crystal & symmetry & method & remark & formation enthalpy [eV atom⁻¹] \\
\hline
MnTlOSe & P4/nmm, No. 129 & GGA-PBEsol & - & -0.53 \\
Ga$_4$In$_3$PAs$_6$ & Cm, No. 8 & r2SCAN-L & doubtful: it includes the strain energy of another functional's geometry & -0.37 \\
cadmium mercury telluride (Cd$_3$HgTe$_4$) & R3m, No. 160 & HSE & - & -0.51 \\
In$_2$AsP & Imm2, No. 44 & DFT-LDA & doubtful: it includes the strain energy of another functional's geometry & -0.05 \\